compound  system  theory  remark  result
silicon-rich amorphous SiN:H network in which H makes up 13% of the atoms (Si52N56H16 cell)  reaction Si-Si + HF → Si-F + H-Si of one molecule with one Si-Si bond, at one 2.56 Å bond picked for a low transition state, with the attacked Si bonded to 1 H, 2 N and 1 Si, and the leaving Si to 1 N and 3 Si at angles of 89°, 118° and 126° to the bond  r²SCAN+rVV10  this method missed its lab check on reaction energies; the glass is a bond-switching model  reaction Gibbs energy at 25 °C and 1 bar partial pressure of each gas -0.61 eV; reaction Gibbs energy at 400 °C and 1 bar partial pressure of each gas -0.03 eV; reaction Gibbs energy at 900 °C and 1 bar partial pressure of each gas 0.72 eV
Si40C44H60 model of a-SiC:H at 42 at% H  reaction Si-Si + NH3 → Si-NH2 + H-Si of one molecule with one Si-Si bond, single representative site, bond length 2.31 Å, nearest neighbors 1 H, 2 C and 1 Si for the attacked Si and 2 C and 2 Si for the leaving Si, whose other bonds lie at 103°, 113° and 114° to the breaking bond  r²SCAN+rVV10  this method missed its lab check on reaction energies; the glass is a bond-switching model  reaction Gibbs energy at 25 °C and 1 bar partial pressure of each gas 1.41 eV; reaction Gibbs energy at 400 °C and 1 bar partial pressure of each gas 2.01 eV; reaction Gibbs energy at 900 °C and 1 bar partial pressure of each gas 2.75 eV
organosilicate glass (SiCOH) with two methyl groups to three Si (modelled as Si27C18O45H54)  reaction Si-CH3 + NH3 → Si-NH2 + CH4 of one molecule with one Si-CH3 bond, at one 1.83 Å bond picked for a low transition state, with the attacked Si bonded to 3 O and 1 C, and the leaving C to 3 H and 1 Si at angles of 110°, 110° and 113° to the bond  r²SCAN+rVV10  this method missed its lab check on reaction energies; the glass is a bond-switching model  reaction Gibbs energy including by-product desorption to the gas phase at 25 °C and 1 bar of each gas -0.70 eV; reaction Gibbs energy including by-product desorption to the gas phase at 400 °C and 1 bar of each gas -0.66 eV; reaction Gibbs energy including by-product desorption to the gas phase at 900 °C and 1 bar of each gas -0.61 eV
Si36N22C28H54 model of a-SiCN:H at 39 at% H  reaction Si-H + H2S → Si-SH + H2 of one molecule with one Si-H bond, single typical site, bond length 1.5 Å, target Si coordination: 1 H, 1 N, 2 C, leaving H coordination: 1 Si  r²SCAN+rVV10  this method missed its lab check on reaction energies; the glass is a bond-switching model  reaction Gibbs energy including by-product desorption to the gas phase at 25 °C and 1 bar of each gas -0.55 eV; reaction Gibbs energy including by-product desorption to the gas phase at 400 °C and 1 bar of each gas -0.41 eV; reaction Gibbs energy including by-product desorption to the gas phase at 900 °C and 1 bar of each gas -0.29 eV
amorphous SiO2 of low density  reaction Si-O + H2O → Si-OH + H-O of one molecule with one Si-O bond, at one 1.63 Å bond picked for a low transition state, with the attacked Si bonded to 4 O, and the leaving O to 2 Si at an angle of 125° to the bond  r²SCAN+rVV10  this method missed its lab check on reaction energies; the glass is a bond-switching model  reaction Gibbs energy at 25 °C and 1 bar partial pressure of each gas 0.23 eV; reaction Gibbs energy at 400 °C and 1 bar partial pressure of each gas 0.83 eV; reaction Gibbs energy at 900 °C and 1 bar partial pressure of each gas 1.58 eV
a-SiBCN (8 at.% H, Si28B24N54C8H10 supercell)  reaction B-C + H2O → B-OH + H-C of one molecule with one B-C bond, for a single B–C bond of 1.61 Å chosen as representative, the attacked B having 2 N and 1 C nearest neighbours and the leaving C having 1 B and 3 Si, at 102°, 110° and 132° to the bond  r²SCAN+rVV10  this method missed its lab check on reaction energies; the glass is a bond-switching model; this glass's gap and easiest reactions may be those of defects  reaction Gibbs energy at 25 °C and 1 bar partial pressure of each gas -0.45 eV; reaction Gibbs energy at 400 °C and 1 bar partial pressure of each gas 0.20 eV; reaction Gibbs energy at 900 °C and 1 bar partial pressure of each gas 1.03 eV
HfAl2O5 (amorphous)  reaction Al-O + NH3 → Al-NH2 + H-O of one molecule with one Al-O bond, single 1.8 Å bond picked for low TS energy, attacked Al 4-fold coordinated by O, leaving O 3-fold coordinated by Al with its other bonds at 120° and 131° to this one  r²SCAN+rVV10  this method missed its lab check on reaction energies; a learned potential made the glass; other bonds change too; the search is unsure in glasses with a metal; includes a lasting rearrangement of the glass  reaction Gibbs energy at 25 °C and 1 bar partial pressure of each gas 0.49 eV; reaction Gibbs energy at 400 °C and 1 bar partial pressure of each gas 1.15 eV; reaction Gibbs energy at 900 °C and 1 bar partial pressure of each gas 1.99 eV
TiSi2O6 (amorphous)  reaction Ti-O + H2O → Ti-OH + H-O of one molecule with one Ti-O bond, one site selected for a low-lying transition state and product, d(Ti–O) = 2.18 Å, ∠Ti–O–Ti = 92° and 98° involving this bond, attacked Ti with 6 O neighbors, leaving O with 3 Ti  r²SCAN+rVV10  this method missed its lab check on reaction energies; a learned potential made the glass; other bonds change too; the search is unsure in glasses with a metal  reaction Gibbs energy at 25 °C and 1 bar partial pressure of each gas -1.08 eV; reaction Gibbs energy at 400 °C and 1 bar partial pressure of each gas -0.45 eV; reaction Gibbs energy at 900 °C and 1 bar partial pressure of each gas 0.35 eV
Si2N2O (amorphous)  reaction Si-O + H2 → Si-H + H-O of one molecule with one Si-O bond, site selected for a low-energy activated complex, Si–O distance 1.63 Å, first shell of 3 O and 1 N for the attacked Si and 2 Si for the leaving O, Si–O–Si = 120°  r²SCAN+rVV10  this method missed its lab check on reaction energies; a learned potential made the glass; the attacked bond doesn't fully break  reaction Gibbs energy at 25 °C and 1 bar partial pressure of each gas 0.97 eV; reaction Gibbs energy at 400 °C and 1 bar partial pressure of each gas 1.46 eV; reaction Gibbs energy at 900 °C and 1 bar partial pressure of each gas 2.14 eV
Y2Si2O7 (amorphous)  reaction Y-O + HF → Y-F + H-O of one molecule with one Y-O bond, reaction at one typical 2.22 Å bond, where the attacked Y has 7 O ligands and the departing O binds 1 Si and 2 Y at 100° and 131° to that bond  r²SCAN+rVV10  this method missed its lab check on reaction energies; a learned potential made the glass; other bonds change too; the search is unsure in glasses with a metal; the molecule falls apart with no barrier; the attacked bond doesn't fully break  reaction Gibbs energy at 25 °C and 1 bar partial pressure of each gas -0.08 eV; reaction Gibbs energy at 400 °C and 1 bar partial pressure of each gas 0.52 eV; reaction Gibbs energy at 900 °C and 1 bar partial pressure of each gas 1.30 eV
amorphous H12Si108 (a-Si:H, 10 at.% H)  reaction Si-H + HF → Si-F + H2 of one molecule with one Si-H bond, for a typical Si–H bond of 1.5 Å, d(Si–H) = 1.50 Å and d(Si–Si) = 2.35, 2.36, 2.36 Å at the attacked Si, departing H coordinated to 1 Si  r²SCAN+rVV10  this method missed its lab check on reaction energies; a learned potential made the glass; some cells of the glass have a lower form  reaction Gibbs energy including by-product desorption to the gas phase at 25 °C and 1 bar of each gas -1.01 eV; reaction Gibbs energy including by-product desorption to the gas phase at 400 °C and 1 bar of each gas -0.94 eV; reaction Gibbs energy including by-product desorption to the gas phase at 900 °C and 1 bar of each gas -0.86 eV
fluorine-doped silicate glass (SiOF) with 7 at% F (Si36F8O68 supercell)  reaction Si-F + H2O → Si-OH + HF of one molecule with one Si-F bond, at one typical bond of length 1.58 Å, where the Si under attack is bound to F at 1.58 Å and three O at 1.60, 1.62 and 1.62 Å, and the departing F to 1 Si  r²SCAN+rVV10  this method missed its lab check on reaction energies; the glass is a bond-switching model  reaction Gibbs energy including by-product desorption to the gas phase at 25 °C and 1 bar of each gas 0.34 eV; reaction Gibbs energy including by-product desorption to the gas phase at 400 °C and 1 bar of each gas 0.35 eV; reaction Gibbs energy including by-product desorption to the gas phase at 900 °C and 1 bar of each gas 0.35 eV
amorphous Si36O75H6 cell representing SiO2 with one OH per six silicon atoms  reaction Si-O + HCl → Si-Cl + H-O of one molecule with one Si-O bond, for cleavage of one 1.61 Å bond selected for a low transition-state energy, where the attacked Si has 4 O neighbors and the departing O has 2 Si neighbors, with an Si–O–Si angle of 140°  r²SCAN+rVV10  this method missed its lab check on reaction energies; the glass is a bond-switching model  reaction Gibbs energy at 25 °C and 1 bar partial pressure of each gas 0.89 eV; reaction Gibbs energy at 400 °C and 1 bar partial pressure of each gas 1.44 eV; reaction Gibbs energy at 900 °C and 1 bar partial pressure of each gas 2.14 eV
Si46N32C26H28 model of a-SiCN:H at 21 at% H  reaction Si-H + HF → Si-F + H2 of one molecule with one Si-H bond, at one 1.49 Å bond picked as typical, with the attacked Si bonded to H at 1.49, N at 1.81, C at 1.94 and C at 2.13 Å, and the leaving H to 1 Si  r²SCAN+rVV10  this method missed its lab check on reaction energies; the glass is a bond-switching model; this glass's gap and easiest reactions may be those of defects  reaction Gibbs energy including by-product desorption to the gas phase at 25 °C and 1 bar of each gas -1.55 eV; reaction Gibbs energy including by-product desorption to the gas phase at 400 °C and 1 bar of each gas -1.47 eV; reaction Gibbs energy including by-product desorption to the gas phase at 900 °C and 1 bar of each gas -1.40 eV
MgSiO3 (amorphous)  reaction Si-O + HF → Si-F + H-O of one molecule with one Si-O bond, one scissile bond of 1.62 Å chosen for a low-energy product, 4 O around the attacked Si, 1 Si and 2 Mg around the leaving O at 91° and 170° to the scissile bond  r²SCAN+rVV10  this method missed its lab check on reaction energies; a learned potential made the glass; other bonds change too; the search is unsure in glasses with a metal; the molecule splits at another bond first  reaction Gibbs energy at 25 °C and 1 bar partial pressure of each gas -0.77 eV; reaction Gibbs energy at 400 °C and 1 bar partial pressure of each gas -0.22 eV; reaction Gibbs energy at 900 °C and 1 bar partial pressure of each gas 0.46 eV
hydrogenated amorphous silicon nitride (SiN:H) with 20% H (modelled as Si44N62H26)  reaction Si-H + CH3OH → Si-OCH3 + H2 of one molecule with one Si-H bond, at one 1.48 Å bond picked for a low transition state, with the attacked Si bonded to 1 H and 3 N, and the leaving H to 1 Si  r²SCAN+rVV10  this method missed its lab check on reaction energies; the glass is a bond-switching model  reaction Gibbs energy including by-product desorption to the gas phase at 25 °C and 1 bar of each gas -1.44 eV; reaction Gibbs energy including by-product desorption to the gas phase at 400 °C and 1 bar of each gas -1.30 eV; reaction Gibbs energy including by-product desorption to the gas phase at 900 °C and 1 bar of each gas -1.16 eV